First-principles data

HSE run on hexagonal ThPtIn [P-62m], (10-10) slab, 13.0 Å film finished: work function Φ = 3.22 eV
GGA-PBEsol run on tetragonal Mn3Si4 [I4/mmm], (0 0 1) slab, 9.2 Å film finished: work function Φ = 3.90 eV
r²SCAN run on rhombohedral CoNi2Zn [R-3m], (11-20) slab, 6.3 Å film finished: work function Φ = 4.19 eV
r2SCAN+rVV10 run on tetragonal BaCrS2 [P4/nmm], (1 0 0) slab, 11.4 Å film finished: work function Φ = 3.41 eV
BLYP run on Sc2Ti2CBi2, (001)-cut slab, about 15 Å thick (on the ordered crystal's own axes), with La for the outermost Sc finished: work function Φ = 0.91 eV
GGA-PBEsol run on monoclinic TaNb6Mo2 [C2/m], (1 0 0) slab, 14.6 Å film finished: work function Φ = 3.91 eV
SOGGA run on Mo3Co3Al2 [R32], (10-10) surface, 10.0 Å film finished: work function Φ = 4.56 eV
WC run on monoclinic Ta4Mo3 [C2/m], (1 0 0) slab, 10.1 Å film finished: work function Φ = 3.79 eV
LDA run on tetragonal Ti5Sb3 [I4/mcm], (1 0 1) slab, 4.8 Å film finished: work function Φ = 4.28 eV
r²SCAN run on ScPtSn, (10-10)-cut slab, about 8 Å thick, with Cu for the outermost Pt finished: work function Φ = 4.57 eV
HISS run on rhombohedral Au4Zn [R-3m], (10-11) slab, 5.0 Å film finished: work function Φ = 4.77 eV
HSE run on MnNiN2 [I-42d], (110) surface, 6.0 Å film finished: work function Φ = 5.24 eV
GGA-PBEsol run on orthorhombic Ru6Al5P [Immm], (0 0 1) slab, 18.8 Å film finished: work function Φ = 4.82 eV
r²SCAN run on orthorhombic Ba2AuCu [Amm2], (0 1 0) slab, 11.3 Å film finished: work function Φ = 2.77 eV
GGA-PBEsol run on tetragonal Ru2CoCuAl4 [P4mm], (1 1 0) slab, 10.5 Å film finished: work function Φ = 4.85 eV
GGA-PBEsol run on tetragonal LaIrGe2Si [I4mm], (1 0 0) slab, 8.8 Å film finished: work function Φ = 4.21 eV
GGA-PBEsol run on tetragonal Zr3Ir [I-42m], (1 0 1) slab, 12.5 Å film finished: work function Φ = 3.94 eV
GGA-PBEsol run on LaZnSi [P-6m2], (11-20) surface, 23.0 Å film finished: work function Φ = 3.53 eV
GGA-PBEsol run on monoclinic Ca2Rh2Zn [C2/c], (1 0 0) slab, 14.1 Å film finished: work function Φ = 3.13 eV
HSE run on hexagonal Sc3Pt2Sn3 [P-62m], (10-10) slab, 12.8 Å film finished: work function Φ = 3.89 eV
GGA-PBEsol run on CaLa, (110)-cut slab, about 10 Å thick ({100} on the underlying cubic axes), with Sr for the outermost Ca finished: work function Φ = 2.74 eV
HSE run on hexagonal ZrRhAs [P-62m], (10-10) slab, 5.7 Å film (remark: doubtful: the cells may differ in a second way, such as a distortion that only some of them made, so their differences needn't come from the stated change) finished: work function Φ = 3.57 eV
r²SCAN run on tetragonal Ti2VSn [P4/mmm], (1 1 0) slab, 9.3 Å film finished: work function Φ = 4.55 eV
GGA-PBEsol run on tetragonal Ti5Ru3 [P4/mmm], (1 1 0) slab, 6.5 Å film finished: work function Φ = 4.39 eV
HSE run on hexagonal MoZn3 [P63/mmc], (0001) slab, 11.1 Å film finished: work function Φ = 4.50 eV
LDA run on rhombohedral CaSn2Bi2 [R-3m], (10-11) slab, 11.6 Å film finished: work function Φ = 4.45 eV
HSE run on rhombohedral ScIr2Ga4 [R-3m], (0001) slab, 6.9 Å film (remark: doubtful) finished: work function Φ = 4.14 eV
GGA-PBEsol run on monoclinic AuAgSn2 [P21/m], (0 0 1) slab, 14.1 Å film finished: work function Φ = 4.19 eV
r²SCAN run on rhombohedral Co3Cu [R-3m], (11-20) slab, 4.9 Å film finished: work function Φ = 4.48 eV
HSE run on SrCa5Mg4 [P4/mmm], (110) surface, 11.1 Å film finished: work function Φ = 3.03 eV
HSE run on Ta5Mo2, (001)-cut slab, about 14 Å thick ({310} on the underlying cubic axes) finished: work function Φ = 3.72 eV
r²SCAN run on Mg5Hf3 [P4/mmm], (110) surface, 11.0 Å film finished: work function Φ = 3.80 eV